DFT results

| Crystal | Symmetry | Case | Method | Result |
|---|---|---|---|---|
| Ti$_3$AuIn$_2$ | #123 | -3% biaxial strain in the (001) plane | DFT (r2SCAN) | density of states within about 0.2 eV of the Fermi level 0.898 states/eV per atom; mean in-plane stress, positive in tension -4.744 GPa |
| ordered Ba$_{0.5}$Ca$_{1.5}$SnSb$_2$ | #5 | at 1 GPa | DFT (r2SCAN) | density of states within about 0.2 eV of the Fermi level 0.330 states/eV per atom |
| BaIrRh2In4 | R-3m | +4.5% biaxial strain in the (11-20) plane, other dimensions held | hybrid DFT (HSE06) | density of states within about 0.2 eV of the Fermi level 0.460 states/eV per atom; energy relative to the unstrained cell 40.25 meV/atom; mean in-plane stress, positive in tension 5.558 GPa |
| Hf$_2$MoMn$_3$ | #166 | - | DFT (LDA) | density of states within about 0.2 eV of the Fermi level 1.011 states/eV per atom; spin polarisation near the Fermi level 29.03 %; largest spin moment on one atom 0.924 μB |
| RbCsO6 | Cmmm | - | DFT (PBEsol) | density of states within about 0.2 eV of the Fermi level 1.480 states/eV per atom |
| CaScCu$_2$Ge$_2$ | #164 | - | DFT (r2SCAN) | density of states within about 0.2 eV of the Fermi level 0.402 states/eV per atom |
| ordered RhPdSb$_{0.5}$As$_{0.5}$ | #99 | +2% uniaxial strain along [110] | hybrid DFT (HSE06) | density of states within about 0.2 eV of the Fermi level 0.125 states/eV per atom |
| Pd$_3$RhNi | #8 | - | DFT (LDA) | density of states within about 0.2 eV of the Fermi level 1.847 states/eV per atom; spin polarisation near the Fermi level -8.65 %; largest spin moment on one atom 0.680 μB |